substitutional Zr at a top-layer Si site of the Si-terminated IrSi(011) surface, c > a > b cell setting
functional: rev-vdW-DF2
Zr height above the topmost atoms of the clean surface: 0.56 Å
Zr displacement from the ideal lattice site: 0.58 Å
closest zirconium–iridium contact distance: 2.62 Å
closest zirconium–silicon contact distance: 2.89 Å
Bader effective charge of Zr: 1.46 e
maximum displacement of the host atoms: 0.27 Å

one Zr atom replacing one Si atom 5.1 Å under the Si-terminated (011) face of PtSi, c > a > b cell setting
functional: rev-vdW-DF2
Zr height above the topmost atoms of the clean surface: -5.08 Å
Zr displacement from the ideal lattice site: 0.50 Å
closest zirconium–platinum contact distance: 2.59 Å
closest zirconium–silicon contact distance: 2.93 Å
Bader effective charge of Zr: 1.71 e
maximum displacement of the host atoms: 0.74 Å

one Zr_N substitutional defect at 4.3 Å depth under the TiN(100) surface, relaxed Zr position: off-site
functional: rev-vdW-DF2
Zr height above the topmost atoms of the clean surface: -3.39 Å
Zr displacement from the ideal lattice site: 1.22 Å
closest zirconium–nitrogen contact distance: 2.14 Å
closest zirconium–titanium contact distance: 2.24 Å
Bader effective charge of Zr: 0.61 e
maximum displacement of the host atoms: 0.85 Å

Ni/Si-terminated NiSi(111) with one Si atom 0.3 Å below the surface replaced by Zr, c > a > b cell setting
functional: rev-vdW-DF2
Zr height above the topmost atoms of the clean surface: -0.02 Å
Zr displacement from the ideal lattice site: 0.75 Å
closest zirconium–nickel contact distance: 2.48 Å
closest zirconium–silicon contact distance: 2.74 Å
Bader effective charge of Zr: 1.41 e
maximum displacement of the host atoms: 0.25 Å